Simulation summary

According to r2SCAN ΔSCF on r2SCAN+rVV10 geometries, a surface N atom (bonded to 5 Ti, and to Si of the adsorbate; 0.3 Å above the adsorbate-free surface's top heavy atom) beside the adsorbed product of the step SiMe3Cl → SiMe3* + Cl* on bare TiN(100) (coverage 0.86 per nm²) (remark: its lab check passed, but had no case like this; the product may have lower forms) has a BE(N 1s) relative to the Fermi edge with single-line experimental calibration of 397.58 eV, a N 1s binding energy shift relative to the substrate peak of 0.36 eV, a N 1s BE shift from the substrate line (initial-state part only) of 0.06 eV and a N 1s final-state shift vs. the substrate line of 0.30 eV.
At the PW6B95-D3(BJ)//ωB97X-D3(BJ) level, an intermediate of the gas-phase ligand exchange Ti(N(CH3)2)4 + AlH(CH3)2 → TiH(N(CH3)2)3 + Al(N(CH3)2)(CH3)2 (S = 0, new bonds formed and old bonds not yet broken) (remark: not checked against measurements) shows an enthalpy minus the summed enthalpies of the isolated reactants, all at 298 K of -135.7 kJ/mol.
At the r2SCAN-D4//ωB97X-D3(BJ) level, electron ionization of gaseous NiS with loss of a neutral sulfur atom to leave Ni⁺ + 2e⁻ (remark: not checked against measurements) shows a thermodynamic threshold energy at 0 K of 12.18 eV.
According to rev-vdW-DF2//PBE0-D3(BJ), the gas-phase reaction CH3CCC(CH3)O → CH3C(O)CCCH2 + H (remark: not checked against measurements) has a reaction enthalpy at 298 K of 359.3 kJ/mol.